compound & symmetry & theory & formation enthalpy [eV/atom] & experiment \\
\hline
aluminum arsenide (AlAs) & P4$_2$/mnm, #136 & r²SCAN+rVV10 & -0.5 & AlAs (cubic, F-43m): formation enthalpy -116.3 kJ/mol (298 K) \\